Relaxed structures from a DFT study of the etch step (*N)2SiF2 + Cl(g) → (*N)SiClF2 + *N• (Cl• breaking the Si-N back bond, from the Si side; once the site has reacted with 1 HF) on amorphous Si3N4 with 4.3 F and 4.3 NH per nm²

They can include metastable forms and reference structures, such as a clean host or a free molecule. Learned potentials proposed many of the starting structures, and made any amorphous part.

A slab (ClF6H19N41Si31, net moment 1 μB), relaxed in r2SCAN+rVV10 with the first 39 atoms held:
98
Lattice="10.7284 0 0 0.5929 10.8538 0 0 0 22.5" pbc="T T F"
H 2.188 4.547 6
H 5.754 2.33 6.18
H 10.494 4.261 6.169
H 3.997 7.335 6.398
H 6.981 8.052 6.418
H 3.483 2.948 6.589
H 6.258 10.457 6.727
H 5.228 4.859 6.786
Si 1.007 4.577 6.898
H 1.956 8.568 7.009
H 10.335 1.802 7.179
N 3.734 6.919 7.282
Si 5.192 1.868 7.478
N 3.711 2.662 7.536
N 8.811 6.255 7.483
H 2.967 10.382 7.474
N 5.474 0.144 7.553
H 8.732 0.884 7.606
H 11.187 8.916 7.608
N 0.959 6.191 7.706
Si 7.428 7.49 7.714
N 8.138 0.096 7.828
Si 4.791 5.75 7.882
Si 2.231 7.385 7.867
N 10.335 8.554 8.019
N 1.193 3.546 8.275
Si 10.277 6.88 8.401
N 3.258 10.443 8.433
Si 10.619 2.415 8.501
N 6.178 6.616 8.522
Si 6.697 0.455 8.707
N 6.376 2.136 8.839
Si 2.889 3.427 8.774
Si 9.291 9.658 8.783
Si 8.696 4.95 8.914
N 7.897 8.588 8.904
N 9.094 3.269 8.985
N 3.942 4.813 9.137
N 2.371 7.853 9.543
Si 2.266 0.791 9.641
N 0.546 1.158 9.592
Si 3.486 9.248 9.628
Si 7.466 3.047 9.806
N 7.257 4.749 9.841
N 9.802 5.966 9.791
N 3.076 2.27 10.003
N 5.004 8.625 10
Si 6.678 8.911 10.062
Si 6.439 6.2 10.216
N 9.666 10.445 10.304
N 7.124 10.53 10.343
Si 3.932 5.09 10.834
N 3.479 10.543 10.822
Si 10.493 0.298 10.903
N 7.122 7.549 11.05
Si 1.987 7.074 11.145
N 5.019 6.296 11.223
N 2.316 5.33 11.341
N 7.697 2.553 11.425
Si 10.071 5.782 11.456
Si 8.449 10.335 11.533
Si 3.706 2.448 11.603
N 4.689 3.8 11.605
Si 4.704 7.93 11.64
N 0.397 7.114 11.746
N 0.997 9.806 11.728
N 10.527 4.12 11.796
N 3.056 8.037 12.15
N 4.809 1.268 12.155
N 10.167 1.407 12.161
Si 9.32 2.873 12.197
Si 4.535 10.66 12.233
Si 1.443 4.166 12.382
N 8.984 8.869 12.409
Si 6.478 1.78 12.505
H 5.027 4.073 12.523
N 8.755 6.016 12.527
Si 7.959 7.502 12.513
Si 10.683 8.621 12.491
N 5.438 9.224 12.507
N 2.307 2.664 12.626
N 7.406 0.42 12.886
Si 2.203 9.435 12.918
H 10.116 0.956 13.069
H 8.736 5.447 13.364
N 3.229 10.755 13.411
H 5.698 9.165 13.504
F 6.28 2.791 13.711
F 8.933 3.177 13.71
H 7.816 10.751 13.739
F 1.364 4.829 13.83
F 7.05 7.493 13.816
Si 2.226 1.506 13.925
N 0.934 8.823 13.918
F 0.802 1.515 14.603
H 1.035 8.161 14.674
F 3.239 1.97 15.03
Cl 5.855 10.296 15.324

A slab (ClF6H19N41Si31, net moment 1 μB), relaxed in r2SCAN+rVV10 with the first 39 atoms held:
98
Lattice="10.7284 0 0 0.5929 10.8538 0 0 0 22.5" pbc="T T F"
H 2.188 4.547 6
H 5.754 2.33 6.18
H 10.494 4.261 6.169
H 3.997 7.335 6.398
H 6.981 8.052 6.418
H 3.483 2.948 6.589
H 6.258 10.457 6.727
H 5.228 4.859 6.786
Si 1.007 4.577 6.898
H 1.956 8.568 7.009
H 10.335 1.802 7.179
N 3.734 6.919 7.282
Si 5.192 1.868 7.478
N 3.711 2.662 7.536
N 8.811 6.255 7.483
H 2.967 10.382 7.474
N 5.474 0.144 7.553
H 8.732 0.884 7.606
H 11.187 8.916 7.608
N 0.959 6.191 7.706
Si 7.428 7.49 7.714
N 8.138 0.096 7.828
Si 4.791 5.75 7.882
Si 2.231 7.385 7.867
N 10.335 8.554 8.019
N 1.193 3.546 8.275
Si 10.277 6.88 8.401
N 3.258 10.443 8.433
Si 10.619 2.415 8.501
N 6.178 6.616 8.522
Si 6.697 0.455 8.707
N 6.376 2.136 8.839
Si 2.889 3.427 8.774
Si 9.291 9.658 8.783
Si 8.696 4.95 8.914
N 7.897 8.588 8.904
N 9.094 3.269 8.985
N 3.942 4.813 9.137
N 2.371 7.853 9.543
Si 2.264 0.793 9.633
N 0.543 1.193 9.571
Si 3.469 9.262 9.653
Si 7.466 3.05 9.808
N 9.803 5.968 9.798
N 7.27 4.748 9.862
N 3.069 2.273 10.005
N 4.983 8.642 10.032
Si 6.65 8.912 10.048
Si 6.435 6.199 10.206
N 7.133 10.531 10.349
N 9.652 10.472 10.296
Si 3.934 5.066 10.838
N 3.408 10.563 10.828
Si 10.495 0.361 10.858
Si 1.996 7.065 11.149
N 7.094 7.565 11.066
N 5.026 6.268 11.228
N 2.315 5.298 11.346
N 7.685 2.525 11.426
N 0.89 9.712 11.363
Si 10.074 5.771 11.462
Si 8.44 10.314 11.541
Si 3.682 2.42 11.611
N 4.677 3.767 11.623
Si 4.722 7.91 11.627
N 10.511 4.102 11.814
N 0.417 7.082 11.775
N 4.767 1.224 12.168
N 10.167 1.387 12.173
Si 9.307 2.853 12.212
N 3.065 7.983 12.192
Si 4.439 10.628 12.223
Si 1.439 4.134 12.388
Si 10.754 8.652 12.388
N 9.029 8.867 12.376
Si 6.439 1.749 12.483
H 5.002 4.055 12.541
N 8.745 6.015 12.523
Si 7.983 7.517 12.498
N 2.283 2.609 12.639
N 5.387 9.217 12.558
N 7.365 0.387 12.884
H 10.167 0.915 13.071
H 8.744 5.468 13.375
H 5.583 9.088 13.545
N 3.201 10.678 13.463
Si 2.595 9.026 13.583
F 6.264 2.726 13.725
F 8.913 3.136 13.728
F 1.368 4.786 13.842
F 7.122 7.579 13.843
H 8.005 10.802 13.791
Si 2.193 1.428 13.929
N 0.899 8.92 13.853
F 0.775 1.475 14.631
H 0.637 8.46 14.715
F 3.214 1.891 15.044
Cl 3.503 8.196 15.241

A slab (ClF6H19N41Si31, net moment 1 μB), relaxed in r2SCAN+rVV10 with the first 39 atoms held:
98
Lattice="10.7284 0 0 0.5929 10.8538 0 0 0 22.5" pbc="T T F"
H 2.188 4.547 6
H 5.754 2.33 6.18
H 10.494 4.261 6.169
H 3.997 7.335 6.398
H 6.981 8.052 6.418
H 3.483 2.948 6.589
H 6.258 10.457 6.727
H 5.228 4.859 6.786
Si 1.007 4.577 6.898
H 1.956 8.568 7.009
H 10.335 1.802 7.179
N 3.734 6.919 7.282
Si 5.192 1.868 7.478
N 3.711 2.662 7.536
N 8.811 6.255 7.483
H 2.967 10.382 7.474
N 5.474 0.144 7.553
H 8.732 0.884 7.606
H 11.187 8.916 7.608
N 0.959 6.191 7.706
Si 7.428 7.49 7.714
N 8.138 0.096 7.828
Si 4.791 5.75 7.882
Si 2.231 7.385 7.867
N 10.335 8.554 8.019
N 1.193 3.546 8.275
Si 10.277 6.88 8.401
N 3.258 10.443 8.433
Si 10.619 2.415 8.501
N 6.178 6.616 8.522
Si 6.697 0.455 8.707
N 6.376 2.136 8.839
Si 2.889 3.427 8.774
Si 9.291 9.658 8.783
Si 8.696 4.95 8.914
N 7.897 8.588 8.904
N 9.094 3.269 8.985
N 3.942 4.813 9.137
N 2.371 7.853 9.543
Si 2.242 0.772 9.649
N 0.533 1.143 9.589
Si 3.492 9.256 9.64
Si 7.467 3.05 9.802
N 9.792 5.974 9.789
N 7.269 4.746 9.858
N 3.064 2.257 10.005
N 4.995 8.629 10.002
Si 6.659 8.913 10.053
Si 6.443 6.2 10.202
N 9.665 10.431 10.318
N 7.12 10.536 10.352
Si 3.926 5.091 10.831
Si 10.484 0.285 10.923
N 3.421 10.547 10.858
N 7.12 7.554 11.048
Si 1.966 7.073 11.099
N 5.035 6.274 11.227
N 2.287 5.352 11.258
N 7.676 2.54 11.424
Si 10.027 5.81 11.453
Si 8.438 10.315 11.539
Si 3.678 2.436 11.617
N 4.656 3.794 11.638
Si 4.706 7.914 11.601
N 11.107 7.121 11.724
N 10.47 4.155 11.799
N 0.995 9.81 11.786
N 3.055 7.974 12.125
N 4.761 1.25 12.189
N 10.105 1.404 12.169
Si 9.282 2.877 12.196
Si 4.488 10.631 12.247
Si 1.404 4.211 12.276
N 2.166 2.671 12.397
N 8.98 8.873 12.436
Si 6.442 1.755 12.487
H 5.038 4.079 12.533
N 8.731 6.042 12.549
Si 7.934 7.523 12.521
Si 10.672 8.61 12.502
N 5.439 9.204 12.499
N 7.301 0.357 12.879
H 10.774 1.324 12.932
Si 2.206 9.308 12.922
H 8.719 5.456 13.373
H 5.628 9.064 13.486
N 3.298 10.485 13.54
F 6.283 2.738 13.728
F 8.907 3.204 13.713
H 7.656 0.129 13.794
F 1.475 4.791 13.762
F 7.04 7.536 13.846
N 0.936 8.71 13.936
H 1.051 7.944 14.587
Si 2.572 0.411 15.024
F 3.736 1.465 15.148
Cl 0.814 1.365 15.35
F 3.339 10.246 16.214

A slab (ClF6H19N41Si31, net moment 1 μB), relaxed in r2SCAN+rVV10 with the first 39 atoms held:
98
Lattice="10.7284 0 0 0.5929 10.8538 0 0 0 22.5" pbc="T T F"
H 2.188 4.547 6
H 5.754 2.33 6.18
H 10.494 4.261 6.169
H 3.997 7.335 6.398
H 6.981 8.052 6.418
H 3.483 2.948 6.589
H 6.258 10.457 6.727
H 5.228 4.859 6.786
Si 1.007 4.577 6.898
H 1.956 8.568 7.009
H 10.335 1.802 7.179
N 3.734 6.919 7.282
Si 5.192 1.868 7.478
N 3.711 2.662 7.536
N 8.811 6.255 7.483
H 2.967 10.382 7.474
N 5.474 0.144 7.553
H 8.732 0.884 7.606
H 11.187 8.916 7.608
N 0.959 6.191 7.706
Si 7.428 7.49 7.714
N 8.138 0.096 7.828
Si 4.791 5.75 7.882
Si 2.231 7.385 7.867
N 10.335 8.554 8.019
N 1.193 3.546 8.275
Si 10.277 6.88 8.401
N 3.258 10.443 8.433
Si 10.619 2.415 8.501
N 6.178 6.616 8.522
Si 6.697 0.455 8.707
N 6.376 2.136 8.839
Si 2.889 3.427 8.774
Si 9.291 9.658 8.783
Si 8.696 4.95 8.914
N 7.897 8.588 8.904
N 9.094 3.269 8.985
N 3.942 4.813 9.137
N 2.371 7.853 9.543
Si 2.243 0.774 9.648
N 0.535 1.142 9.586
Si 3.491 9.255 9.639
Si 7.468 3.047 9.803
N 9.791 5.974 9.788
N 7.27 4.743 9.861
N 3.069 2.256 10.004
N 4.993 8.628 10.001
Si 6.658 8.912 10.052
Si 6.442 6.198 10.202
N 9.663 10.44 10.321
N 7.116 10.536 10.348
Si 3.923 5.092 10.831
Si 10.485 0.29 10.923
N 3.422 10.548 10.858
N 7.122 7.551 11.044
Si 1.963 7.079 11.1
N 5.033 6.273 11.227
N 2.285 5.358 11.257
N 7.678 2.527 11.423
Si 10.025 5.814 11.453
Si 8.434 10.323 11.537
Si 3.67 2.436 11.621
N 4.648 3.794 11.64
Si 4.704 7.913 11.601
N 11.102 7.128 11.72
N 10.466 4.16 11.8
N 0.999 9.811 11.778
N 3.053 7.978 12.128
N 4.752 1.254 12.21
N 10.127 1.415 12.173
Si 9.282 2.876 12.198
Si 4.493 10.624 12.238
Si 1.4 4.218 12.273
N 2.148 2.671 12.381
N 8.971 8.879 12.433
Si 6.442 1.759 12.496
H 5.034 4.081 12.532
Si 7.93 7.525 12.519
Si 10.666 8.617 12.497
N 5.452 9.202 12.49
N 8.73 6.046 12.55
H 0.161 1.407 12.848
N 7.328 0.38 12.88
Si 2.2 9.314 12.929
H 8.719 5.459 13.374
H 5.642 9.075 13.479
N 3.311 10.473 13.543
F 6.273 2.754 13.727
F 8.897 3.219 13.708
H 7.499 0.011 13.801
F 1.478 4.789 13.762
F 7.038 7.539 13.846
N 0.922 8.725 13.931
H 1.023 7.985 14.612
Si 2.895 0.192 15.111
F 2.435 1.688 15.269
Cl 4.847 0.115 15.688
F 2.646 10.195 16.13

A slab (ClF6H19N41Si31, net moment 1 μB), relaxed in r2SCAN+rVV10 with the first 39 atoms held:
98
Lattice="10.7284 0 0 0.5929 10.8538 0 0 0 22.5" pbc="T T F"
H 2.188 4.547 6
H 5.754 2.33 6.18
H 10.494 4.261 6.169
H 3.997 7.335 6.398
H 6.981 8.052 6.418
H 3.483 2.948 6.589
H 6.258 10.457 6.727
H 5.228 4.859 6.786
Si 1.007 4.577 6.898
H 1.956 8.568 7.009
H 10.335 1.802 7.179
N 3.734 6.919 7.282
Si 5.192 1.868 7.478
N 3.711 2.662 7.536
N 8.811 6.255 7.483
H 2.967 10.382 7.474
N 5.474 0.144 7.553
H 8.732 0.884 7.606
H 11.187 8.916 7.608
N 0.959 6.191 7.706
Si 7.428 7.49 7.714
N 8.138 0.096 7.828
Si 4.791 5.75 7.882
Si 2.231 7.385 7.867
N 10.335 8.554 8.019
N 1.193 3.546 8.275
Si 10.277 6.88 8.401
N 3.258 10.443 8.433
Si 10.619 2.415 8.501
N 6.178 6.616 8.522
Si 6.697 0.455 8.707
N 6.376 2.136 8.839
Si 2.889 3.427 8.774
Si 9.291 9.658 8.783
Si 8.696 4.95 8.914
N 7.897 8.588 8.904
N 9.094 3.269 8.985
N 3.942 4.813 9.137
N 2.371 7.853 9.543
Si 2.242 0.773 9.65
N 0.533 1.146 9.593
Si 3.493 9.256 9.64
Si 7.467 3.05 9.803
N 9.792 5.974 9.789
N 7.269 4.746 9.858
N 3.067 2.256 10.004
N 4.995 8.629 10.003
Si 6.659 8.914 10.053
Si 6.442 6.2 10.202
N 9.667 10.431 10.317
N 7.12 10.536 10.352
Si 3.926 5.09 10.831
Si 10.486 0.286 10.927
N 3.423 10.546 10.857
N 7.119 7.555 11.049
Si 1.966 7.071 11.099
N 5.034 6.273 11.227
N 2.287 5.35 11.259
N 7.676 2.542 11.425
Si 10.028 5.808 11.453
Si 8.441 10.316 11.537
Si 3.679 2.435 11.616
N 4.657 3.793 11.638
Si 4.708 7.913 11.602
N 11.108 7.118 11.726
N 10.469 4.151 11.797
N 0.996 9.806 11.782
N 3.056 7.972 12.126
N 4.762 1.249 12.189
N 10.101 1.397 12.177
Si 9.283 2.874 12.199
Si 4.488 10.631 12.247
Si 1.403 4.207 12.276
N 2.168 2.67 12.398
N 8.981 8.873 12.435
Si 6.443 1.754 12.487
H 5.037 4.079 12.533
N 8.731 6.041 12.549
Si 7.935 7.523 12.521
Si 10.672 8.608 12.501
N 5.434 9.203 12.505
N 7.304 0.357 12.878
Si 2.209 9.306 12.919
H 10.692 1.266 12.993
H 8.718 5.454 13.372
H 5.616 9.064 13.493
N 3.295 10.491 13.536
F 6.283 2.733 13.731
F 8.906 3.202 13.714
H 7.657 0.124 13.792
F 1.47 4.787 13.762
F 7.042 7.536 13.847
N 0.935 8.718 13.935
H 1.047 7.962 14.597
Si 2.38 0.564 14.901
F 0.925 1.185 14.866
F 3.404 1.756 14.998
Cl 3.099 10.358 16.62

A slab (ClF6H19N41Si31, net moment 1 μB), relaxed in r2SCAN+rVV10 with the first 39 atoms held:
98
Lattice="10.7284 0 0 0.5929 10.8538 0 0 0 22.5" pbc="T T F"
H 2.188 4.547 6
H 5.754 2.33 6.18
H 10.494 4.261 6.169
H 3.997 7.335 6.398
H 6.981 8.052 6.418
H 3.483 2.948 6.589
H 6.258 10.457 6.727
H 5.228 4.859 6.786
Si 1.007 4.577 6.898
H 1.956 8.568 7.009
H 10.335 1.802 7.179
N 3.734 6.919 7.282
Si 5.192 1.868 7.478
N 3.711 2.662 7.536
N 8.811 6.255 7.483
H 2.967 10.382 7.474
N 5.474 0.144 7.553
H 8.732 0.884 7.606
H 11.187 8.916 7.608
N 0.959 6.191 7.706
Si 7.428 7.49 7.714
N 8.138 0.096 7.828
Si 4.791 5.75 7.882
Si 2.231 7.385 7.867
N 10.335 8.554 8.019
N 1.193 3.546 8.275
Si 10.277 6.88 8.401
N 3.258 10.443 8.433
Si 10.619 2.415 8.501
N 6.178 6.616 8.522
Si 6.697 0.455 8.707
N 6.376 2.136 8.839
Si 2.889 3.427 8.774
Si 9.291 9.658 8.783
Si 8.696 4.95 8.914
N 7.897 8.588 8.904
N 9.094 3.269 8.985
N 3.942 4.813 9.137
N 2.371 7.853 9.543
Si 2.242 0.773 9.65
N 0.534 1.143 9.589
Si 3.492 9.256 9.64
Si 7.467 3.05 9.803
N 9.791 5.974 9.789
N 7.269 4.746 9.858
N 3.066 2.256 10.004
N 4.995 8.63 10.002
Si 6.659 8.914 10.053
Si 6.443 6.2 10.202
N 9.666 10.43 10.318
N 7.12 10.536 10.352
Si 3.926 5.091 10.831
Si 10.485 0.285 10.924
N 3.421 10.547 10.858
N 7.12 7.554 11.048
Si 1.966 7.073 11.099
N 5.034 6.274 11.227
N 2.288 5.352 11.259
N 7.676 2.54 11.424
Si 10.028 5.81 11.453
Si 8.44 10.316 11.539
Si 3.678 2.436 11.617
N 4.656 3.793 11.639
Si 4.707 7.914 11.601
N 11.107 7.121 11.724
N 10.469 4.154 11.798
N 0.995 9.81 11.787
N 3.055 7.974 12.125
N 4.76 1.25 12.19
N 10.105 1.402 12.17
Si 9.283 2.875 12.196
Si 4.487 10.631 12.247
Si 1.404 4.21 12.277
N 2.167 2.673 12.399
N 8.98 8.873 12.437
Si 6.442 1.755 12.488
H 5.039 4.079 12.533
N 8.731 6.041 12.549
Si 7.934 7.523 12.521
Si 10.672 8.609 12.503
N 5.439 9.204 12.5
N 7.303 0.359 12.878
Si 2.206 9.307 12.923
H 10.75 1.305 12.95
H 8.72 5.456 13.373
H 5.626 9.064 13.487
N 3.298 10.484 13.541
F 6.283 2.738 13.728
F 8.908 3.202 13.714
H 7.645 0.12 13.795
F 1.472 4.791 13.763
F 7.04 7.535 13.846
N 0.936 8.71 13.937
H 1.05 7.944 14.588
Si 2.567 0.412 15.023
F 3.733 1.465 15.151
Cl 0.81 1.37 15.344
F 3.328 10.249 16.216

A slab (ClF6H19N41Si31, net moment 1 μB), relaxed in r2SCAN+rVV10 with the first 39 atoms held:
98
Lattice="10.7284 0 0 0.5929 10.8538 0 0 0 22.5" pbc="T T F"
H 2.188 4.547 6
H 5.754 2.33 6.18
H 10.494 4.261 6.169
H 3.997 7.335 6.398
H 6.981 8.052 6.418
H 3.483 2.948 6.589
H 6.258 10.457 6.727
H 5.228 4.859 6.786
Si 1.007 4.577 6.898
H 1.956 8.568 7.009
H 10.335 1.802 7.179
N 3.734 6.919 7.282
Si 5.192 1.868 7.478
N 3.711 2.662 7.536
N 8.811 6.255 7.483
H 2.967 10.382 7.474
N 5.474 0.144 7.553
H 8.732 0.884 7.606
H 11.187 8.916 7.608
N 0.959 6.191 7.706
Si 7.428 7.49 7.714
N 8.138 0.096 7.828
Si 4.791 5.75 7.882
Si 2.231 7.385 7.867
N 10.335 8.554 8.019
N 1.193 3.546 8.275
Si 10.277 6.88 8.401
N 3.258 10.443 8.433
Si 10.619 2.415 8.501
N 6.178 6.616 8.522
Si 6.697 0.455 8.707
N 6.376 2.136 8.839
Si 2.889 3.427 8.774
Si 9.291 9.658 8.783
Si 8.696 4.95 8.914
N 7.897 8.588 8.904
N 9.094 3.269 8.985
N 3.942 4.813 9.137
N 2.371 7.853 9.543
Si 2.254 0.787 9.646
N 0.536 1.163 9.604
Si 3.496 9.255 9.633
Si 7.466 3.052 9.809
N 9.805 5.964 9.794
N 7.267 4.751 9.855
N 3.074 2.265 9.998
N 4.996 8.635 10.018
Si 6.659 8.91 10.046
Si 6.431 6.2 10.203
N 9.669 10.438 10.304
N 7.12 10.528 10.347
Si 3.943 5.081 10.832
N 3.431 10.545 10.837
Si 10.48 0.306 10.916
Si 2.001 7.059 11.129
N 7.096 7.556 11.057
N 5.02 6.287 11.234
N 2.326 5.317 11.341
N 7.697 2.557 11.43
Si 10.069 5.765 11.454
Si 8.441 10.306 11.519
Si 3.718 2.444 11.585
N 4.714 3.786 11.588
Si 4.719 7.93 11.624
N 0.411 7.091 11.743
N 10.531 4.109 11.806
N 0.971 9.808 11.763
N 4.807 1.253 12.147
N 3.055 8.029 12.147
N 10.16 1.396 12.194
Si 9.32 2.865 12.208
Si 4.509 10.659 12.222
Si 1.453 4.158 12.382
Si 10.67 8.592 12.445
N 8.991 8.839 12.374
Si 6.484 1.752 12.488
H 5.049 4.06 12.507
N 8.755 6.01 12.528
Si 7.952 7.493 12.504
N 2.337 2.67 12.624
N 5.402 9.225 12.553
N 7.346 0.351 12.866
Si 2.231 9.446 12.877
H 10.104 0.932 13.104
H 8.726 5.434 13.36
N 3.219 10.75 13.443
H 5.63 9.104 13.533
F 6.297 2.721 13.732
F 8.922 3.174 13.718
H 7.745 0.112 13.77
F 1.378 4.829 13.829
F 7.064 7.517 13.828
Si 2.288 1.526 13.932
N 0.973 8.707 13.893
F 0.931 1.706 14.696
H 1.06 8.052 14.658
F 3.429 1.91 14.955
Cl 10.279 10.316 15.103
